- TiMo [Pmm2]: DFT (r2SCAN) density of states within about 0.2 eV of the Fermi level 1.037 states/eV per atom
- WNbSSe3 [P3m1], +3% biaxial strain in (0001), no Poisson relaxation: PBE+D3(BJ) density of states within about 0.2 eV of the Fermi level 0.512 states/eV per atom, energy relative to the unstrained cell 23.26 meV/atom, mean in-plane stress, positive in tension 6.111 GPa
- NiPtGeSi [Pmc2_1], +3% strain applied along the [001] axis: DFT-PBE density of states within about 0.2 eV of the Fermi level 0.263 states/eV per atom, energy relative to the unstrained cell 5.650 meV/atom, uniaxial stress, positive in tension 3.702 GPa
- Ni2FeMn [I-4m2]: RPBE density of states within about 0.2 eV of the Fermi level 0.710 states/eV per atom, mean Fermi velocity 3.067 10⁵ m/s, spin polarisation near the Fermi level -28.91 %, largest spin moment on one atom 3.184 μB
- mercurous fluoride [P6_3mc]: PBEsol+D3(BJ) density of states within about 0.2 eV of the Fermi level 0.296 states/eV per atom, mean Fermi velocity 6.845 10⁵ m/s
- Zr2Hf2C3N [R3m]: DFT-PBEsol density of states within about 0.2 eV of the Fermi level 0.158 states/eV per atom
- W2TiHfSi4 [Pmm2]: rev-vdW-DF2 density of states within about 0.2 eV of the Fermi level 0.461 states/eV per atom
- antimony [Pm-3m], pressurized to 1 GPa: DFT-PBE density of states within about 0.2 eV of the Fermi level 0.492 states/eV per atom, mean Fermi velocity 15.72 10⁵ m/s
- GeNiSi [F-43m], +1% isotropic strain within the (001) plane: DFT-PBEsol density of states within about 0.2 eV of the Fermi level 0.333 states/eV per atom, mean Fermi velocity 7.528 10⁵ m/s, energy relative to the unstrained cell 1.183 meV/atom, mean in-plane stress, positive in tension 1.543 GPa
- NbZr2S6 [P-3m1], at 3 GPa: LAK density of states within about 0.2 eV of the Fermi level 0.297 states/eV per atom
- W2MnB2 [P4/mbm]: DFT-PBEsol density of states within about 0.2 eV of the Fermi level 0.482 states/eV per atom, spin polarisation near the Fermi level 11.38 %, largest spin moment on one atom 1.766 μB
- barium iron tantalate [P4/mmm], +2.4% strain applied along the [100] axis: DFT-PBE (remark: not the ground state) density of states within about 0.2 eV of the Fermi level 0.236 states/eV per atom, spin polarisation near the Fermi level -57.26 %, largest spin moment on one atom 3.604 μB, energy relative to the unstrained cell 5.232 meV/atom, uniaxial stress, positive in tension 5.106 GPa
- Ga2AgLi [Fm-3m]: DFT-PBE density of states within about 0.2 eV of the Fermi level 0.308 states/eV per atom, elastic constant C11 56.07 GPa, elastic constant C12 56.25 GPa, elastic constant C44 32.85 GPa
- TiZrS2Se2, isolated sheet, uniaxial Δa/a0 = +2%, with a the shortest lattice vector: DFT-PBEsol (remark: doubtful) density of states within about 0.2 eV of the Fermi level 0.104 states/eV per atom
- Nb2S3Se [P3m1]: GFN1-xTB (tight binding) density of states within about 0.2 eV of the Fermi level 1.484 states/eV per atom
- ScCu2 [I4/mmm]: PBEsol+SOC density of states within about 0.2 eV of the Fermi level 0.392 states/eV per atom, mean Fermi velocity 4.999 10⁵ m/s
- PtHf3 [P6_3/mmc], pressurized to 5 GPa: DFT-PBEsol density of states within about 0.2 eV of the Fermi level 0.977 states/eV per atom
- alpha-tantalum hemicarbide [P-3m1], pressurized to 10 GPa: DFT-PBE density of states within about 0.2 eV of the Fermi level 0.231 states/eV per atom, Drude plasma energy (mean over directions) 3.674 eV, Drude plasma energy (in the basal plane) 3.538 eV, Drude plasma energy (along c) 3.931 eV, resistivity times mean free path, ρλ (mean over directions) 22.27 10⁻¹⁶ Ω m², resistivity times mean free path, ρλ (in the basal plane) 23.96 10⁻¹⁶ Ω m²
- MgCuSe2 [R3m], -2% strain applied along the [0001] axis: DFT (r2SCAN) density of states within about 0.2 eV of the Fermi level 0.601 states/eV per atom, mean Fermi velocity 3.545 10⁵ m/s
- Al4NbTi [Amm2]: DFT (LDA) density of states within about 0.2 eV of the Fermi level 0.407 states/eV per atom
- V2Ti3CN4 [R-3m], +2.4% strain applied along the [11-20] axis: DFT-PBEsol density of states within about 0.2 eV of the Fermi level 0.488 states/eV per atom
- WNbGe2 [Pmmm], pressurized to 3 GPa: WC density of states within about 0.2 eV of the Fermi level 0.582 states/eV per atom, mean Fermi velocity 6.215 10⁵ m/s
- RuBiO3 [R3c], -0.75% strain applied along the [0001] axis: r2SCAN+rVV10 density of states within about 0.2 eV of the Fermi level 0.629 states/eV per atom
- rock-salt titanium nitride: optB88-vdW density of states within about 0.2 eV of the Fermi level 0.432 states/eV per atom, mean Fermi velocity 6.892 10⁵ m/s
- NbTaN2 [P-6m2], -1% strain applied along the [0001] axis: WC (remark: doubtful) density of states within about 0.2 eV of the Fermi level 0.077 states/eV per atom
- Fe3Mn [P2/m], [001]–[010] shear strain: +1.12%: DFT-PBEsol density of states within about 0.2 eV of the Fermi level 1.083 states/eV per atom, mean Fermi velocity 2.652 10⁵ m/s, spin polarisation near the Fermi level 41.89 %, largest spin moment on one atom 2.088 μB, energy relative to the unstrained cell 0.617 meV/atom, shear stress 1.614 GPa
- Re2SSe3 [P3m1]: DFT (LDA) density of states within about 0.2 eV of the Fermi level 0.714 states/eV per atom
- NbRuP2 [P3m1], pressurized to 6 GPa: DFT (LDA) density of states within about 0.2 eV of the Fermi level 0.862 states/eV per atom, mean Fermi velocity 3.446 10⁵ m/s